Relaxed structures from a DFT study of a regular Si-O bond near the interface of SiO2 on the polar faces of 4H-SiC (model 3)

They can include metastable forms and reference structures, such as a clean host or a free molecule. Learned potentials proposed many of the starting structures, and made any amorphous part.

A reaction's end (C91H10O62Si119), relaxed in r2SCAN:
282
Lattice="11.0972 0 0 -0.4268 11.089 0 -0.2774 0.1456 26.3739" pbc="T T T"
C 4.127 4.493 0.586
C 3.275 7.484 0.575
C 0.042 0.053 0.737
C 8.035 0.787 0.661
C 5.035 1.526 0.687
C 1.963 2.184 0.74
C 10.134 3.012 0.717
C 7.143 3.765 0.664
C 1.158 5.221 0.731
C 6.316 6.709 0.746
C 5.511 9.644 0.663
C 9.302 5.968 0.78
C 0.337 8.174 0.779
C 8.513 8.981 0.81
C 2.42 10.411 0.83
Si 3.721 2.752 1.222
Si 9.776 1.264 1.263
Si 6.743 2.028 1.298
Si 0.731 3.498 1.324
Si 8.855 4.243 1.31
Si 5.855 4.981 1.289
Si 2.871 5.738 1.25
Si 8.033 7.204 1.333
Si 5.015 7.94 1.287
Si 4.194 10.885 1.271
Si -0.1 6.457 1.355
Si 2.033 8.658 1.362
Si 10.233 9.447 1.395
Si 7.177 10.184 1.358
Si 1.629 0.545 1.609
C 9.736 1.278 3.19
C 6.735 2.024 3.189
C 3.73 2.762 3.153
C 0.754 3.5 3.218
C 8.862 4.238 3.205
C 5.866 4.981 3.181
C 2.892 5.731 3.165
C -0.09 6.461 3.24
C 8.023 7.218 3.219
C 5.016 7.943 3.186
C 2.046 8.668 3.249
C 7.171 10.165 3.23
C 4.176 10.89 3.188
C 10.183 9.428 3.273
C 1.621 0.546 3.399
Si 6.308 0.301 3.84
Si 8.447 2.511 3.829
Si 5.445 3.257 3.81
Si 2.466 4.002 3.817
Si 7.584 5.476 3.827
Si 4.592 6.217 3.82
Si 6.731 8.435 3.838
Si 3.351 1.05 3.876
Si 0.318 1.795 3.897
Si 10.573 4.738 3.851
Si 1.619 6.946 3.859
Si 9.733 7.699 3.869
Si 3.75 9.171 3.85
Si 0.774 9.889 3.935
Si 8.886 10.655 3.865
C 6.31 0.299 5.736
C 8.447 2.515 5.73
C 5.453 3.259 5.713
C 2.473 4.003 5.723
C 10.583 4.742 5.746
C 7.589 5.479 5.725
C 4.599 6.221 5.719
C 6.734 8.434 5.733
C 3.75 9.178 5.747
C 3.338 1.048 5.764
C 0.33 1.791 5.779
C 1.622 6.955 5.753
C 9.73 7.7 5.76
C 0.769 9.906 5.808
C 8.878 10.653 5.759
Si 6.735 2.026 6.349
Si 5.878 4.988 6.342
Si 1.62 0.557 6.402
Si 9.723 1.29 6.382
Si 3.753 2.776 6.364
Si 0.769 3.517 6.379
Si 8.875 4.246 6.353
Si 2.9 5.725 6.365
Si -0.085 6.469 6.379
Si 8.019 7.205 6.36
Si 5.028 7.943 6.362
Si 2.05 8.676 6.4
Si 10.153 9.42 6.407
Si 7.166 10.156 6.37
Si 4.181 10.898 6.38
C 6.736 2.023 8.236
C 3.748 2.774 8.248
C 8.886 4.252 8.236
C 5.878 4.99 8.229
C 8.026 7.209 8.244
C 5.028 7.946 8.25
C 1.617 0.56 8.298
C 9.73 1.288 8.26
C 0.776 3.518 8.27
C 2.899 5.731 8.255
C -0.079 6.481 8.268
C 2.046 8.685 8.288
C 10.155 9.427 8.3
C 7.168 10.152 8.262
C 4.173 10.899 8.264
Si 7.17 3.758 8.837
Si 11 0.066 8.935
Si 8.028 0.792 8.877
Si 5.019 1.54 8.877
Si 2.055 2.288 8.921
Si 10.163 3.009 8.881
Si 4.169 4.492 8.88
Si 1.194 5.246 8.9
Si 9.31 5.985 8.876
Si 6.32 6.719 8.862
Si 3.324 7.453 8.9
Si 0.341 8.201 8.937
Si 8.451 8.922 8.917
Si 5.455 9.671 8.891
Si 2.47 10.41 8.921
C 7.177 3.761 10.702
C 6.327 6.725 10.741
C -0.104 0.074 10.85
C 8.032 0.786 10.76
C 5.014 1.539 10.765
C 2.061 2.293 10.833
C 10.17 3.004 10.766
C 4.162 4.492 10.772
C 1.193 5.255 10.794
C 9.326 5.99 10.761
C 3.322 7.459 10.793
C 8.458 8.914 10.829
C 5.451 9.675 10.784
C 2.463 10.417 10.823
C 0.345 8.215 10.857
Si 6.741 2.03 11.301
Si 8.895 4.255 11.318
Si 5.888 4.993 11.303
Si 0.765 3.533 11.416
Si 2.897 5.738 11.422
Si 8.031 7.168 11.433
Si 5.037 7.938 11.382
Si 7.168 10.155 11.401
Si 4.17 10.91 11.427
Si 1.612 0.568 11.456
Si 9.701 1.312 11.469
Si 3.78 2.776 11.474
Si -0.077 6.481 11.453
Si 2.064 8.695 11.477
Si 10.151 9.441 11.504
C 6.737 2.009 13.114
C 8.923 4.266 13.141
C 5.873 5 13.12
C 1.599 0.585 13.34
C 0.757 3.556 13.295
C 2.907 5.752 13.325
C 5.047 7.914 13.256
C 7.154 10.137 13.278
C 4.173 10.915 13.34
C 9.671 1.339 13.445
C -0.061 6.487 13.37
C 8.033 7.123 13.362
C 2.091 8.708 13.411
C 3.814 2.778 13.459
C 10.147 9.458 13.451
Si 6.327 0.351 13.799
Si 4.652 6.173 13.832
Si 6.753 8.374 13.848
Si 0.323 1.855 13.927
Si 8.302 2.674 13.889
Si 5.663 3.315 13.898
Si 2.476 4.029 13.946
Si 10.538 4.759 13.897
Si 7.551 5.281 13.883
Si 3.307 1.042 14.01
Si 1.65 6.982 14.005
Si 9.722 7.687 14.006
Si 3.854 9.17 13.97
Si 0.796 9.953 14.016
Si 8.799 10.677 14.019
C 7.175 3.756 15.121
O 6.452 0.562 15.418
H 2.402 4.112 15.417
O 0.418 2.09 15.523
O 10.239 4.779 15.529
O 4.825 5.956 15.452
H 9.714 7.658 15.489
O 6.695 8.254 15.474
O 3.121 0.885 15.647
O 4.209 9.13 15.606
O 1.688 7.043 15.666
O 0.968 10.013 15.662
O 8.469 10.665 15.656
H 7.173 3.752 16.206
Si 5.535 8.739 16.5
Si 7.115 11.087 16.473
Si 1.75 11.064 16.634
Si 0.732 2.282 17.096
Si 10.426 4.724 17.13
Si 4.717 6.032 17.053
Si 1.801 6.578 17.21
O 6.292 9.938 17.292
O 1.024 0.748 17.52
O 7.936 1.181 17.481
O 2.119 2.984 17.54
O 0.715 5.445 17.52
O 3.187 5.802 17.483
O 5.192 7.519 17.507
O 10.565 3.177 17.627
H 2.211 3.936 17.623
O 5.532 4.853 17.778
O 2.716 10.463 17.777
O 9.332 5.577 17.969
O 1.7 7.704 18.362
Si 7.621 1.666 18.967
O 7.059 3.181 19
Si 5.728 4.081 19.187
Si 9.592 6.251 19.44
Si 2.587 10.485 19.392
O 10.466 7.627 19.457
O 4.481 3.136 19.595
O 6.541 0.681 19.687
Si 0.89 8.149 19.708
O 9.005 1.608 19.804
O 1.186 9.746 19.816
O 3.855 9.588 19.882
O 3.061 0.898 20.021
O 8.141 6.63 20.007
O 10.381 5.118 20.313
O 5.945 5.189 20.343
O 5.87 7.843 20.518
Si 3.837 2.148 20.718
Si 6.744 6.517 20.797
Si 4.776 8.921 21.03
O 1.356 7.545 21.148
Si 6.276 0.591 21.296
Si 9.048 1.683 21.411
O 5.007 1.518 21.653
O 2.906 3.027 21.703
O 5.583 10.146 21.741
Si 10.356 4.485 21.803
O 9.418 3.176 21.868
O 10.124 0.645 22.007
O 7.593 1.23 21.993
O 3.794 8.137 22.035
O 2.838 5.678 22.084
Si 2.473 7.248 22.287
O 0.707 4.159 22.414
O 7.09 6.349 22.375
Si 2.314 4.233 22.597
O 9.651 5.585 22.735
O 8.742 9.623 23.253
Si 8.263 5.982 23.416
Si 9.503 11.043 23.447
O 2.013 7.578 23.845
O -0.122 11.009 24.111
O 2.732 4.158 24.179
O 8.657 7.263 24.299
Si 8.056 8.729 24.416
O 9.032 0.824 24.462
O 7.818 4.875 24.479
O 6.449 8.609 24.513
O 5.306 4.154 24.591
O 7.131 2.417 24.656
O 4.074 6.401 24.742
O 3.958 9.106 24.673
O 5.963 11.094 24.654
Si 3.165 7.726 25.037
Si 3.927 4.815 25.088
Si 7.593 0.983 25.183
Si 6.777 3.873 25.185
Si 5.383 9.668 25.182
Si 0.828 0.39 25.556
O 1.368 1.966 25.692
O 8.544 9.427 25.782
O 1.753 10.548 25.778
H 4.766 1.654 25.962
H 9.89 3.182 25.992
H 0.826 5.36 26.006
H 6.058 6.854 26.025
H 9.059 6.128 26.065
H 0.059 8.333 26.055

A reaction's end (C91H10O62Si119), relaxed in HSE06:
282
Lattice="11.0972 0 0 -0.4268 11.089 0 -0.2774 0.1456 26.3739" pbc="T T T"
C 4.115 4.496 0.613
C 3.271 7.486 0.591
C 8.03 0.791 0.679
C 5.025 1.527 0.708
C 10.126 3.015 0.737
C 7.129 3.767 0.683
C 5.505 9.648 0.685
C 0.035 0.056 0.755
C 1.953 2.184 0.754
C 1.15 5.222 0.752
C 9.292 5.97 0.798
C 6.308 6.712 0.768
C 0.33 8.174 0.798
C 8.51 8.983 0.821
C 2.408 10.414 0.837
Si 3.709 2.752 1.244
Si 9.769 1.266 1.283
Si 6.733 2.029 1.315
Si 0.723 3.499 1.345
Si 8.844 4.245 1.327
Si 5.842 4.984 1.309
Si 2.861 5.742 1.271
Si 5.008 7.943 1.306
Si 4.184 10.886 1.288
Si -0.109 6.458 1.374
Si 8.025 7.207 1.353
Si 2.026 8.66 1.377
Si 10.227 9.448 1.414
Si 7.173 10.185 1.373
Si 1.623 0.546 1.628
C 9.727 1.276 3.204
C 6.724 2.022 3.202
C 3.719 2.762 3.169
C 0.744 3.499 3.235
C 8.851 4.237 3.219
C 5.855 4.981 3.197
C 2.881 5.732 3.181
C 8.013 7.217 3.235
C 5.006 7.942 3.201
C 7.163 10.163 3.243
C 4.165 10.888 3.201
C -0.101 6.46 3.255
C 2.037 8.667 3.262
C 10.175 9.427 3.288
C 1.612 0.544 3.416
Si 6.298 0.298 3.848
Si 8.436 2.51 3.838
Si 5.433 3.256 3.82
Si 2.456 4.002 3.83
Si 7.572 5.475 3.838
Si 4.58 6.216 3.832
Si 6.72 8.432 3.849
Si 3.342 1.048 3.887
Si 0.308 1.794 3.908
Si 10.562 4.737 3.862
Si 1.608 6.945 3.872
Si 9.723 7.697 3.881
Si 3.74 9.169 3.862
Si 0.766 9.886 3.947
Si 8.877 10.653 3.874
C 6.299 0.293 5.739
C 8.435 2.511 5.734
C 5.44 3.255 5.718
C 2.461 4 5.731
C 7.575 5.475 5.732
C 4.585 6.216 5.727
C 6.719 8.427 5.741
C 3.328 1.045 5.771
C 0.319 1.788 5.786
C 10.57 4.739 5.753
C 1.61 6.951 5.762
C 9.718 7.695 5.769
C 3.738 9.173 5.755
C 0.76 9.9 5.818
C 8.867 10.647 5.764
Si 6.722 2.022 6.346
Si 5.864 4.983 6.346
Si 1.61 0.553 6.402
Si 9.711 1.284 6.381
Si 3.74 2.774 6.366
Si 0.756 3.514 6.383
Si 8.862 4.243 6.354
Si 2.886 5.721 6.373
Si -0.097 6.464 6.386
Si 8.006 7.2 6.365
Si 5.012 7.935 6.369
Si 2.04 8.668 6.408
Si 10.142 9.414 6.41
Si 7.155 10.148 6.367
Si 4.17 10.893 6.381
C 6.72 2.017 8.227
C 3.732 2.772 8.246
C 8.871 4.247 8.233
C 5.861 4.984 8.231
C 8.013 7.201 8.246
C 1.604 0.553 8.294
C 9.715 1.279 8.254
C 0.761 3.513 8.27
C 2.882 5.723 8.262
C -0.09 6.474 8.275
C 5.008 7.932 8.255
C 2.035 8.673 8.295
C 10.144 9.418 8.298
C 7.156 10.138 8.253
C 4.162 10.89 8.26
Si 7.155 3.752 8.828
Si 10.988 0.056 8.925
Si 8.007 0.78 8.855
Si 5.002 1.535 8.865
Si 2.04 2.282 8.914
Si 10.146 3.002 8.868
Si 4.151 4.488 8.883
Si 1.18 5.239 8.909
Si 9.299 5.978 8.875
Si 6.307 6.711 8.861
Si 3.306 7.437 8.919
Si 0.329 8.195 8.942
Si 8.442 8.914 8.915
Si 5.444 9.655 8.879
Si 2.457 10.401 8.912
C 8.001 0.768 10.724
C 4.991 1.534 10.746
C 10.147 2.992 10.745
C 7.16 3.754 10.689
C 6.316 6.714 10.737
C 10.979 0.064 10.832
C 2.043 2.289 10.82
C 4.142 4.488 10.774
C 1.175 5.242 10.806
C 9.318 5.983 10.758
C 3.296 7.432 10.827
C 8.454 8.903 10.825
C 5.441 9.648 10.761
C 2.453 10.406 10.804
C 0.335 8.21 10.859
Si 6.72 2.021 11.268
Si 8.88 4.247 11.299
Si 5.872 4.985 11.294
Si 1.602 0.559 11.427
Si 9.664 1.293 11.417
Si 0.737 3.517 11.403
Si 8.021 7.157 11.427
Si 5.022 7.917 11.382
Si 7.153 10.137 11.376
Si 4.171 10.891 11.38
Si 3.759 2.778 11.46
Si 2.871 5.702 11.47
Si -0.087 6.479 11.456
Si 2.048 8.697 11.487
Si 10.146 9.438 11.506
C 6.714 2 13.075
C 8.908 4.259 13.119
C 5.854 4.99 13.107
C 7.14 10.112 13.249
C 1.6 0.592 13.307
C 9.607 1.306 13.34
C 0.707 3.524 13.281
C 5.027 7.882 13.255
C 4.191 10.886 13.261
C 3.794 2.783 13.439
C 2.864 5.68 13.43
C -0.062 6.493 13.374
C 8.026 7.107 13.35
C 2.081 8.728 13.421
C 10.151 9.464 13.463
Si 6.326 0.336 13.756
Si 0.236 1.802 13.826
Si 8.28 2.659 13.84
Si 6.741 8.354 13.828
Si 3.354 1.022 13.897
Si 5.648 3.304 13.869
Si 10.513 4.767 13.879
Si 7.535 5.266 13.862
Si 4.634 6.14 13.856
Si 2.387 3.916 14.029
Si 1.65 7.002 14.029
Si 9.712 7.687 14.001
Si 3.858 9.166 13.951
Si 8.776 10.666 13.984
Si 0.801 9.997 14.056
C 7.162 3.732 15.083
O 6.459 0.561 15.37
O 0.085 1.876 15.437
O 3.4 0.819 15.513
O 10.211 4.844 15.51
O 4.864 5.934 15.466
H 9.693 7.66 15.483
O 6.713 8.255 15.452
O 4.237 9.147 15.579
O 8.462 10.685 15.618
O 2.047 3.637 15.659
O 1.77 7.204 15.666
O 0.991 10.245 15.703
H 7.165 3.727 16.167
Si 7.116 11.106 16.438
Si 1.008 2.654 16.501
Si 5.559 8.748 16.473
Si 2.38 0.165 16.579
H 5.159 1.964 16.961
Si 10.52 4.894 17.095
Si 4.72 6.051 17.062
Si 1.87 6.765 17.221
O 1.697 1.452 17.315
O 6.307 9.952 17.257
O 7.908 1.2 17.456
O 0.003 3.437 17.495
O 0.602 5.874 17.496
O 3.186 5.885 17.475
O 5.221 7.538 17.486
H 4.744 2.094 17.562
O 5.518 4.877 17.809
O 2.705 10.54 17.803
O 9.339 5.506 18.025
O 1.836 7.857 18.412
Si 7.603 1.665 18.951
O 7.05 3.181 19.014
Si 5.746 4.115 19.213
Si 9.637 6.288 19.443
O 10.528 7.658 19.425
Si 2.589 10.547 19.417
O 6.529 0.688 19.682
O 4.483 3.209 19.668
Si 0.929 8.227 19.716
O 8.999 1.583 19.769
O 1.173 9.837 19.838
O 3.842 9.635 19.911
O 3.082 0.958 20.047
O 8.19 6.717 19.993
O 6.022 5.231 20.342
O 10.409 5.195 20.371
O 5.885 7.882 20.497
Si 3.855 2.191 20.772
Si 6.792 6.578 20.777
Si 4.785 8.945 21.028
O 1.379 7.629 21.164
Si 6.285 0.606 21.293
Si 9.062 1.674 21.374
O 5.031 1.541 21.676
O 5.592 10.165 21.741
O 2.924 3.048 21.768
O 9.446 3.167 21.8
Si 10.358 4.488 21.82
O 10.122 0.64 22.006
O 7.609 1.241 21.97
O 3.826 8.136 22.034
O 2.804 5.702 22.095
Si 2.486 7.281 22.294
O 0.702 4.153 22.434
O 7.131 6.417 22.355
Si 2.3 4.26 22.627
O 9.63 5.519 22.804
O 8.767 9.627 23.278
Si 8.248 5.999 23.432
Si 9.505 11.057 23.454
O 2.039 7.6 23.856
O -0.124 11.047 24.125
O 2.699 4.198 24.211
O 8.675 7.273 24.309
Si 8.075 8.737 24.437
O 9.021 0.819 24.471
O 7.718 4.936 24.496
O 6.47 8.633 24.54
O 5.259 4.099 24.628
O 7.16 2.438 24.675
O 3.977 9.103 24.695
O 5.954 11.112 24.685
O 4.084 6.396 24.771
Si 3.909 4.816 25.119
Si 3.181 7.726 25.054
Si 7.592 0.996 25.201
Si 6.745 3.877 25.205
Si 5.394 9.678 25.206
Si 0.822 0.402 25.577
O 1.364 1.971 25.729
O 8.556 9.416 25.812
O 1.743 10.559 25.804
H 4.754 1.656 25.984
H 9.883 3.183 26.014
H 0.818 5.36 26.029
H 6.05 6.858 26.048
H 9.046 6.134 26.083
H 0.051 8.331 26.076

A reaction's end (C91H10O62Si119), relaxed in HSE06:
282
Lattice="11.0972 0 0 -0.4268 11.089 0 -0.2774 0.1456 26.3739" pbc="T T T"
C 4.12 4.49 0.602
C 3.275 7.481 0.588
C 8.034 0.786 0.679
C 5.032 1.524 0.707
C 10.132 3.012 0.737
C 7.138 3.763 0.681
C 5.508 9.642 0.684
C 0.04 0.053 0.755
C 1.958 2.181 0.753
C 1.155 5.219 0.75
C 9.298 5.968 0.796
C 6.313 6.708 0.765
C 0.336 8.173 0.797
C 8.514 8.976 0.82
C 2.414 10.411 0.836
Si 3.716 2.749 1.242
Si 9.774 1.263 1.283
Si 6.74 2.026 1.316
Si 0.729 3.496 1.345
Si 8.852 4.243 1.327
Si 5.849 4.979 1.304
Si 2.868 5.737 1.266
Si 5.012 7.938 1.305
Si 4.189 10.884 1.288
Si -0.103 6.456 1.373
Si 8.03 7.203 1.354
Si 2.032 8.658 1.376
Si 10.231 9.446 1.413
Si 7.177 10.18 1.372
Si 1.628 0.543 1.627
C 9.735 1.277 3.204
C 6.733 2.022 3.203
C 3.728 2.761 3.167
C 0.753 3.499 3.234
C 8.86 4.237 3.219
C 5.863 4.979 3.194
C 2.891 5.731 3.177
C 8.021 7.216 3.235
C 5.014 7.942 3.2
C 7.171 10.163 3.242
C 4.174 10.889 3.201
C -0.092 6.46 3.254
C 2.046 8.668 3.261
C 10.182 9.428 3.287
C 1.62 0.545 3.416
Si 6.307 0.299 3.849
Si 8.445 2.51 3.84
Si 5.443 3.256 3.821
Si 2.465 4.002 3.829
Si 7.581 5.475 3.838
Si 4.59 6.216 3.83
Si 6.729 8.434 3.849
Si 3.351 1.049 3.888
Si 0.317 1.794 3.91
Si 10.571 4.737 3.862
Si 1.617 6.945 3.869
Si 9.732 7.698 3.88
Si 3.749 9.171 3.861
Si 0.773 9.887 3.946
Si 8.885 10.654 3.876
C 6.309 0.297 5.742
C 8.446 2.514 5.737
C 5.452 3.258 5.72
C 2.473 4.003 5.731
C 7.588 5.478 5.732
C 4.598 6.221 5.725
C 6.732 8.434 5.74
C 3.338 1.048 5.772
C 0.33 1.79 5.787
C 10.582 4.742 5.753
C 1.622 6.955 5.759
C 9.729 7.7 5.767
C 3.749 9.178 5.754
C 0.769 9.905 5.816
C 8.877 10.652 5.766
Si 5.877 4.987 6.346
Si 1.62 0.556 6.406
Si 9.723 1.289 6.386
Si 6.734 2.024 6.352
Si 3.752 2.776 6.368
Si 0.769 3.517 6.384
Si 8.875 4.246 6.356
Si 2.899 5.724 6.369
Si -0.085 6.469 6.383
Si 8.018 7.204 6.363
Si 5.027 7.943 6.366
Si 2.05 8.675 6.405
Si 10.152 9.42 6.412
Si 7.165 10.155 6.373
Si 4.181 10.897 6.384
C 6.736 2.021 8.236
C 3.748 2.774 8.248
C 8.887 4.251 8.236
C 5.878 4.99 8.229
C 8.026 7.209 8.244
C 1.617 0.56 8.3
C 9.731 1.287 8.26
C 0.777 3.517 8.271
C 2.899 5.731 8.255
C -0.078 6.481 8.268
C 5.028 7.946 8.25
C 2.046 8.685 8.289
C 10.155 9.427 8.301
C 7.168 10.151 8.262
C 4.173 10.898 8.265
Si 7.171 3.757 8.832
Si 11 0.066 8.934
Si 8.029 0.791 8.873
Si 5.019 1.539 8.874
Si 2.056 2.288 8.92
Si 10.163 3.009 8.878
Si 4.168 4.491 8.878
Si 1.194 5.246 8.899
Si 9.312 5.985 8.872
Si 6.321 6.719 8.857
Si 3.324 7.453 8.898
Si 0.341 8.201 8.936
Si 8.452 8.921 8.916
Si 5.456 9.671 8.889
Si 2.47 10.41 8.92
C 7.179 3.761 10.694
C 6.329 6.725 10.732
C -0.104 0.075 10.845
C 8.034 0.785 10.752
C 5.014 1.538 10.758
C 2.062 2.294 10.829
C 10.172 3.003 10.759
C 4.161 4.491 10.766
C 1.194 5.256 10.789
C 9.328 5.99 10.754
C 3.322 7.459 10.788
C 8.46 8.912 10.823
C 5.452 9.675 10.779
C 2.464 10.417 10.818
C 0.347 8.216 10.852
Si 6.741 2.029 11.286
Si 8.897 4.255 11.305
Si 5.888 4.993 11.287
Si 1.613 0.569 11.448
Si 0.765 3.534 11.407
Si 2.898 5.738 11.415
Si -0.076 6.482 11.445
Si 8.033 7.166 11.423
Si 5.039 7.937 11.371
Si 7.17 10.154 11.389
Si 4.172 10.911 11.42
Si 9.702 1.313 11.461
Si 3.782 2.776 11.468
Si 2.066 8.696 11.471
Si 10.152 9.442 11.496
C 6.739 2.007 13.096
C 8.927 4.266 13.125
C 5.873 5 13.101
C 5.05 7.912 13.242
C 1.599 0.588 13.329
C 0.759 3.559 13.283
C 2.908 5.753 13.315
C 8.035 7.117 13.346
C 7.157 10.135 13.264
C 4.176 10.915 13.33
C 9.669 1.342 13.432
C 3.82 2.779 13.445
C -0.058 6.489 13.359
C 2.095 8.71 13.401
C 10.149 9.46 13.438
Si 6.331 0.35 13.784
Si 4.655 6.171 13.817
Si 6.758 8.371 13.828
Si 0.322 1.858 13.911
Si 8.301 2.676 13.867
Si 5.667 3.316 13.875
Si 2.479 4.028 13.93
Si 10.539 4.763 13.886
Si 7.552 5.278 13.859
Si 3.308 1.043 13.997
Si 1.651 6.985 13.995
Si 9.722 7.687 13.988
Si 3.86 9.169 13.956
Si 0.799 9.956 14.004
Si 8.8 10.678 14.002
C 7.174 3.757 15.091
O 6.465 0.565 15.4
H 2.408 4.105 15.399
O 4.832 5.947 15.435
O 0.414 2.096 15.504
O 10.235 4.791 15.517
H 9.708 7.661 15.47
O 6.708 8.249 15.451
O 3.12 0.887 15.632
O 4.225 9.123 15.587
O 0.972 10.02 15.648
O 8.474 10.665 15.636
O 1.685 7.052 15.654
H 7.169 3.754 16.176
Si 5.551 8.73 16.474
Si 7.123 11.083 16.454
Si 1.748 11.073 16.62
Si 4.724 6.029 17.033
Si 0.73 2.289 17.073
Si 10.434 4.735 17.116
Si 1.803 6.589 17.197
O 6.303 9.929 17.265
O 1.02 0.757 17.497
O 7.938 1.167 17.472
O 2.113 2.994 17.511
O 0.73 5.444 17.496
O 3.194 5.825 17.465
O 5.215 7.51 17.48
O 10.569 3.188 17.606
H 2.186 3.944 17.61
O 5.521 4.843 17.763
O 2.707 10.478 17.772
O 9.354 5.59 17.968
O 1.69 7.702 18.358
Si 7.619 1.655 18.954
O 7.052 3.166 18.977
Si 5.729 4.075 19.171
Si 9.595 6.264 19.44
Si 2.585 10.492 19.386
O 10.47 7.636 19.467
O 4.484 3.139 19.597
O 6.539 0.678 19.676
Si 0.894 8.154 19.708
O 9 1.591 19.794
O 1.189 9.75 19.809
O 3.849 9.591 19.876
O 3.061 0.902 20.02
O 8.14 6.652 19.987
O 10.367 5.136 20.328
O 5.964 5.188 20.316
O 5.861 7.836 20.515
Si 3.839 2.151 20.717
Si 6.749 6.518 20.78
Si 4.774 8.923 21.02
O 1.366 7.558 21.149
Si 6.275 0.591 21.282
Si 9.049 1.668 21.399
O 5.007 1.514 21.643
O 2.916 3.035 21.704
O 5.586 10.146 21.721
O 9.439 3.155 21.843
Si 10.356 4.476 21.804
O 10.111 0.628 22.014
O 7.59 1.232 21.977
O 3.795 8.145 22.031
O 2.833 5.686 22.09
Si 2.478 7.256 22.289
O 0.713 4.159 22.401
O 7.101 6.335 22.352
Si 2.316 4.238 22.595
O 9.642 5.542 22.764
O 8.764 9.613 23.28
Si 8.252 5.969 23.416
Si 9.502 11.043 23.462
O 2.028 7.582 23.85
O -0.125 11.038 24.128
O 2.728 4.161 24.178
O 8.65 7.253 24.29
Si 8.066 8.721 24.433
O 9.018 0.809 24.474
O 7.779 4.887 24.489
O 6.461 8.621 24.535
O 5.288 4.127 24.616
O 7.138 2.418 24.677
O 3.97 9.095 24.692
O 5.953 11.098 24.683
O 4.072 6.388 24.762
Si 3.172 7.719 25.049
Si 3.917 4.805 25.102
Si 7.587 0.983 25.203
Si 6.764 3.869 25.203
Si 5.388 9.667 25.205
Si 0.826 0.399 25.577
O 1.367 1.969 25.726
O 8.556 9.395 25.808
O 1.748 10.559 25.803
H 4.763 1.653 25.983
H 9.889 3.181 26.014
H 0.822 5.356 26.027
H 6.055 6.856 26.045
H 9.05 6.132 26.081
H 0.056 8.331 26.075
